Calculated properties

the aqueous cleavage of the Si-O bond of Si(OSiH3)(OH)F-OSiH3 (a cluster model of SiO2) by HF with H3PO4, 3 further explicit waters, etchant at 1 mol/L, its parts already together, associative path
functional: ωB97M-V/SMD//B3LYP-D4
remark: this method missed its lab check; a structure keeps a stray imaginary mode
electronic energy of adduct IM1 with respect to the separated reactants: -34.8 kJ/mol